monoclinic hafnia in P21/c, Ba–Ti defect pair (Ba_Hf–Ti_Hf), defect charge of -2
functional: r²SCAN
QTAIM charge of a single O atom 3.3 Å away from the defect centre: -1.33 e
mean Bader charge on the 3 O atoms in the lower-valued of 2 groups at 3.4 Å from the defect centre: -1.31 e
Bader charge on a single O atom at 3.4 Å from the defect centre, the higher of 2 distinct values there: -1.28 e
QTAIM charge of a single O atom 3.8 Å away from the defect centre: -1.34 e
QTAIM charge of a single O atom 4.1 Å away from the defect centre: -1.35 e
QTAIM charge of a single O atom 4.4 Å away from the defect centre: -1.35 e

alpha-quartz SiO2 in P3221, Ga on Si's site next to Mg on Si's site, charge -1
functional: r²SCAN
Bader charge on a single O atom at 3.1 Å from the defect centre, the higher of 2 distinct values there: -1.48 e
QTAIM charge of a single Si atom 3.5 Å away from the defect centre: 3.25 e
QTAIM charge of a single O atom 3.5 Å away from the defect centre: -1.64 e
QTAIM charge of a single Si atom 3.8 Å away from the defect centre: 3.25 e
2-atom average of the Si net atomic charge (Bader) at 3.9 Å from the defect center: 3.25 e
QTAIM charge of a single Si atom 4.6 Å away from the defect centre: 3.24 e

hexagonal La2O3 in P-3m1, Zr on La's site next to interstitial O, charge -1
functional: r²SCAN
QTAIM charge of a single O atom 1.0 Å away from the defect centre: -1.31 e
3-atom average of the O net atomic charge (Bader) at 2.4 Å from the defect center: -1.37 e
3-atom average of the O net atomic charge (Bader) at 2.9 Å from the defect center: -1.39 e
3-atom average of the La net atomic charge (Bader) at 3.2 Å from the defect center: 2.11 e
QTAIM charge of a single O atom 3.2 Å away from the defect centre: -1.39 e
QTAIM charge of a single O atom 3.4 Å away from the defect centre: -1.33 e